Calculated properties

r²SCAN-D4//ωB97X-D3(BJ) run on dissociative ionization of gaseous WHCl4 into WHCl3 + Cl⁺ + 2 e⁻ by electron impact (remark: not checked against measurements) finished: reaction threshold energy from thermochemistry at 0 K = 16.11 eV
rev-vdW-DF2//r²SCAN+rVV10 run on SiOCH, modeled as methylated amorphous SiO2 with 2.8 Si-CH3 and 1.4 OH per nm², reaction [C2H3O2]* + RuCp2 → C5H5* + [C2H3O2]Ru(C5H5) (RuCp2 = bis(cyclopentadienyl)ruthenium) at a full inhibitor layer of acetic acid (bound by AcOH + OH* → C2H3O2* + H2O; 0.7 per nm²), lateral cell area: 1.45 nm² (remark: not checked against measurements; a higher saddle may lie on the way; from a constrained structure, not a true saddle; one patch of a glass that a learned potential made; the slab may have a lower form) finished: transition-state level, with the zero of energy at the separated reactants = 3.00 eV, barrier height measured from the adsorbed state = 3.50 eV
r²SCAN+rVV10//rev-vdW-DF2 run on the reaction Al(CH3)2Cl* + TaF5* → Al(CH3)2ClF* + TaF4* on Al-terminated Al3Ta(110) (remark: the same calculation in rev-vdW-DF2 missed its lab check; further bonds break past the saddle) finished: E_act vs. separately adsorbed reactants = 0.30 eV
r²SCAN+rVV10 run on polar orthorhombic (Pca21) ZrO2 with Ba on 6.25% of the cation sites and compensating vacancies on 3.12% of the O sites, (001) film at -2% biaxial strain, one quasi-random Zr30Ba2O62 cell, single domain, axis 1 the long one and 3 along the polarization as counted from fluorite finished: clamped-ion elastic modulus C33 = 401 GPa
PBE0-D3(BJ) on r²SCAN+rVV10 geometries run on phosphosilicate glass (PSG) with P:Si = 1:8 (Si32P4O74 model), reaction Si-O + HBr → Si-Br + H-O of one molecule with one Si-O bond, for cleavage of one 1.63 Å bond selected for a low transition-state energy, where the attacked Si has 4 O neighbors and the departing O has 2 Si neighbors, with an Si–O–Si angle of 126° (remark: the glass is a bond-switching model) finished: calculated Γ-point band gap of the cell before the molecule is introduced = 7.93 eV, calculated Γ-point band gap of the supercell in the pre-reaction complex = 6.65 eV
r²SCAN+rVV10 run on stack of α-In2Se3-type Ga2Se3 (fourfold side down), α-In2Se3-type Ga2Se3 (fourfold side up) and α-In2Se3-type Ga2Se3 (fourfold side down) (bottom to top) in AbBcA BcAaB AbBcA stacking, stacking listed bottom to top, anions in uppercase (remark: not checked against measurements) finished: interlayer spacing between layers 1 and 2 from the bottom (nearest atomic planes) = 3.185 Å, interlayer spacing between layers 2 and 3 from the bottom (nearest atomic planes) = 3.311 Å
RPBE//r²SCAN+rVV10 run on bare TiN(100), reaction Mo(PhEt)2 → C16H19Mo* + H* (by C-H scission, with the H going to the surface's N; Mo(PhEt)2 = bis(ethylbenzene)molybdenum), 1.16 nm² cell (remark: not checked against measurements; a structure isn't fully relaxed) finished: energy change of reaction from isolated reactants to adsorbed products = 1.82 eV
DD-PBE0 on HSE06 geometries run on rutile TiO2 (P42/mnm), W on Ti's site, charge +1, spin 1/2, about D2h symmetry, nucleus: Ti with 6 O at 1.94 to 2.00 Å, 3.6 Å from the atom with the most spin, mean of 4 alike finished: integrated spin magnetization in the atom's Voronoi volume = 0.023 electrons
LAK on r²SCAN geometries run on a-InGaZnO (In:Ga:Zn = 1:3:6), O atom (neighbours Zn at 1.93 Å (which has 3 O), Zn at 1.97 Å (4 O), Zn at 2.02 Å (4 O), Zn at 2.16 Å (4 O); 5.0 Å from the defect) at an O vacancy holding one H (charge 0; as H on metal; the missing O was bonded to 1 Ga and 3 Zn; nearest metals Ga at 1.8 Å, Zn at 2.0 Å, Zn at 2.0 Å, Zn at 2.6 Å and In at 3.3 Å) (remark: not checked against measurements; a learned potential made the glass; this form is never the stable one in HSE06) finished: isotropic ¹⁷O hyperfine constant a_iso = -62.0 MHz, principal ¹⁷O hyperfine coupling constant of smallest magnitude = -50.6 MHz, intermediate-magnitude principal value of the ¹⁷O hyperfine tensor = -50.7 MHz, ¹⁷O hyperfine tensor eigenvalue of greatest magnitude = -84.7 MHz
transition-state theory on optB88-vdW//r²SCAN+rVV10 run on amorphous Al2O3 with 7.2 OH/nm², reaction O-[C4H12NSi]* + Hf(NMe2)4 → O-Hf(NMe2)3* + [C4H12NSi]NMe2 (Hf(NMe2)4 = tetrakis(dimethylamido)hafnium) at a full inhibitor layer of bis(dimethylamino)dimethylsilane (bound by SiMe2(NMe2)2 + H* → SiC4H12N* + C2H7N; 1.8 per nm²), lateral cell area 1.11 nm², under 10 Pa of gas (remark: not checked against measurements; from a constrained structure, not a true saddle; one patch of a glass that a learned potential made; the slab has a lower form; with estimated vibrations) finished: common logarithm of the net per-site reaction rate in s⁻¹ at 150 °C, competition from other reactions ignored = -23.9, common logarithm of the net per-site reaction rate in s⁻¹ at 250 °C, competition from other reactions ignored = -20.7, common logarithm of the net per-site reaction rate in s⁻¹ at 350 °C, competition from other reactions ignored = -18.5
r²SCAN-D4/SMD//B3LYP-D4 run on cleavage of the W–O bond by HCl in water for the WO2(OH)-OWO2OH cluster model of WO3, with 3 extra waters treated explicitly, 1 mol L⁻¹ preassembled etchant, metal first coordinates the incoming group (remark: this method missed its lab check; the change with temperature is unreliable; rough, as its top isn't a saddle; the metal has fewer neighbors than in many solids, so may react far more easily than its film; the metal may hold too few waters; ωB97M-V's barriers on metals are below measured ones; forms with a further bridge, which can be much lower, were left out) finished: log₁₀(k_TST/s⁻¹) per bond (80 °C, [preassociated etchant] = 1 M) = 6.8
RPBE ΔSCF on r²SCAN+rVV10 geometries run on pristine C54 TiSi2(001), Al atom (bonded to 3 C, and to Si and Ti of the surface) of intact adsorbed AlEt3, adsorption density 0.64 nm⁻² (remark: its lab check passed, but had no case like this; the thin slab distorts; the surface is metastable, as it has a lower form; its calibration, in a metal, may not carry over) finished: E_B(Al 2p3/2) (E_F = 0, calibrated to one experimental line) = 72.40 eV